formula; space group; case; functional; remark; result; measured
Rb₂RhInH₆; Fm-3m; -; DFT-HSE06; -; "theoretical minimum direct energy gap 1.65 eV; crystallographic density Dx 4.35 g/cm³; formation energy ΔEcp relative to the most competing phases 97 meV per atom"; -
CaI₃(SCN); Pmn2₁; -; HSE06 with spin-orbit coupling; -; "energy gap Eg from the HSE06 hybrid functional with spin–orbit interaction 1.64 eV; spin splitting at the top of the valence band with the HSE06 hybrid functional 0.000 meV; HSE06 valence-band-edge Rashba constant 0.03 eV Å; spin splitting at the bottom of the conduction band with the HSE06 hybrid functional 2 meV; valley splitting at the valence band maximum (HSE06) 0.000 meV; HSE06 lowest direct band gap minus fundamental band gap, both including spin–orbit coupling 0.06 eV"; -
Ba₂Pd₄Sb₂Se; P-3m1; -; r2SCAN, for the best-conducting or the mean polarisation; above a zero of ε1 at 2.46 eV that is too damped to count; Epl of the lowest plasmon mode (best-conducting or average polarization) 11.09 eV; -
In₃NbMoS₄; P3m1; -; vdW-DF3-opt2; -; magnetization M 0.00 μ_B/atom; -
CuMgVO₄; Cmcm; temperature: 300; Boltzmann equation in r2SCAN; -; mean ratio of phonon line width to phonon frequency at 300 K (DFT-BTE, r2SCAN) 13.4 %; -
PbHClF₂; P2₁/m; -; r2SCAN+rVV10; -; magnetization M 0.00 μ_B/atom; -
MgTi₂CdC; P3m1; -; DFT-PBEsol; -; "crystallographic density Dx 5.10 g/cm³; total DOS at the Fermi energy 0.47 per eV per atom"; -
Ba₂SnGeO₆; Fm-3m; -; DFT-r2SCAN; -; "crystallographic density Dx 7.20 g/cm³; formation energy ΔEcp relative to the most competing phases 84 meV per atom; atomisation energy per atom 5.22 eV/atom"; -
pseudowollastonite-type BaGeO3; C2/c; -; r2SCAN, of the electrons alone, at long wavelengths; -; "n 1.705; birefringence magnitude 0.061"; BaGeO3 (hexagonal): refractive index 1.678 (at 589 nm, least principal value)
NaVWO₆; P1; -; DFT-r2SCAN; -; formation energy per atom -2.36 eV/atom; -
ZrGa₂; Cmmm; -; phonons alone in r2SCAN, at 300 K; -; electron mean free path λ at 300 K (r2SCAN) 9.6 nm; -
Mn₃As₂; P4₂/nmc; -; DFT-HSE06; -; theoretical minimum direct energy gap 1.40 eV; -